DFT results

We ran HSE06 on r2SCAN+rVV10 geometries on polar orthorhombic (Pca21) ZrO2 with Ge on 6.25% of the cation sites and Sn on 6.25% of the cation sites (0 GPa, one Zr28Ge2Sn2O64 quasirandom supercell, spatially uniform +P to −P switching, tetragonal pathway) and found that its calculated electronic band gap (at the transition state) is 5.26 eV. When non-polar orthorhombic (Pbcn) HfO2 with uncompensated vacancies on 3.12% of the O sites (clamped to the polar phase's (001) plane at -2% biaxial strain, in its own lowest orientation, Hf32O62 cell) is calculated with HSE06 on r2SCAN+rVV10 geometries (remark: not checked against measurements), the calculated electronic band gap (counting any defect levels) is 1.99 eV.